{"formula": "ordered Cd2PdGa0.5Al0.5", "sg": "#187", "case": "+1.2% biaxial strain in the (0001) plane", "xc": "r²SCAN", "remark": "doubtful", "E(ε) − E(0) [meV/atom]": 2.633}
{"formula": "Mg2GeSn3O6", "sg": "Cm", "xc": "MGGAC", "effective mass of electrons [m_e]": 0.78}
{"formula": "SnHgAg2S2Se2", "sg": "#8", "xc": "PBEsol", "remark": "doubtful", "optical extinction coefficient at a wavelength of 589 nm": 1.018}
{"formula": "C16H4Cl4N4", "sg": "#2", "case": "-0.5% biaxial strain in the (010) plane", "xc": "r2SCAN+D3(BJ)", "a [Å]": 5.721, "unit-cell parameter b [Å]": 6.156, "c-axis length [Å]": 10.35, "calculated density [g/cm^3]": 1.875, "average nearest-neighbor distance ⟨d_NN⟩ [Å]": 1.318, "minimum first-shell distance around H [Å]": 1.081}
{"formula": "rock-salt niobium monocarbide", "sg": "#225", "case": "+0.8% biaxial strain in the (110) plane", "xc": "r²SCAN", "calculated density [g/cm^3]": 7.655, "average nearest-neighbor distance ⟨d_NN⟩ [Å]": 2.245, "minimum first-shell distance around Nb [Å]": 2.245, "longest Nb bond length in the first coordination shell [Å]": 2.259, "strain perpendicular to the (110) plane [%]": -0.471, "experimental value": "unstrained NbC (fcc, Fm-3m): density = 7.8 g/cm³ (pyrolytic deposit)"}
{"formula": "Pb2AgCu3Te6", "sg": "#1", "case": "-1.5% uniaxial strain along [001]", "xc": "PBEsol", "V/N [A^3/atom]": 29.9}
{"formula": "Mg2Cd4Se2S3Te", "sg": "Cm", "case": "+5.4% shear strain between [100] and [010]", "xc": "PBEsol", "computed E_gap [eV]": 0.76}
{"formula": "KNaSrCaI6", "sg": "R3", "xc": "HSE06", "calculated density [g/cm^3]": 3.555, "average nearest-neighbor distance ⟨d_NN⟩ [Å]": 3.215, "a [Å]": 8.345, "c-axis length [Å]": 22.10, "average of the 4 shortest interatomic distances from the I site [Å]": 3.324}